DFT results

hybrid DFT (HSE06) predicts that ZnO (P3m1) has a calculated electronic band gap of 2.44 eV. Experimentally, ZnO (hexagonal) has a band gap of 3.2 eV (300 K, direct). r2SCAN+D3(BJ)-ATM gives CuFr5O2Po (P4/mmm) a calculated electronic band gap of 0.40 eV. B3PW91 gives RbCsH4As2 (Pm) a calculated electronic band gap of 2.80 eV. hybrid DFT (HSE06) predicts that NbTiB4 (Pmmm) (SL with (m, n) = (1, 1)) has a calculated electronic band gap of 0.00 eV. DFT (r2SCAN) gives W2NbZrGe2 (P4mm) (with the lattice vectors of ZrNbV2Ge2) a calculated electronic band gap of 0.00 eV. HSE06+D3(BJ) predicts that Cr2S3Se (P3m1) has a calculated electronic band gap of 0.66 eV. HISS+SOC predicts that Bi3AuCo (P21/m) (+2% (001) biaxial strain) has a calculated electronic band gap of 0.00 eV. HSE06+D3 predicts that LaHBr2 (R3m) has a calculated electronic band gap of 5.00 eV.